We ran RPBE on PtCoGe2Si2 (R-3m) and found that its density of states N(E) averaged over approximately E_F ± 0.2 eV is 0.272 states/eV per atom.

When a nanosheet of MoSSe is calculated with LDA (VWN) (remark: doubtful), the density of states N(E) averaged over approximately E_F ± 0.2 eV is 0.463 states/eV per atom.

When a nanosheet of SnCdS3 is calculated with PBE+D3, the density of states N(E) averaged over approximately E_F ± 0.2 eV is 0.331 states/eV per atom.

When Ga5PSb4 (P4/mmm) (at p = 3 GPa) is calculated with r2SCAN meta-GGA (remark: doubtful), the density of states N(E) averaged over approximately E_F ± 0.2 eV is 0.415 states/eV per atom.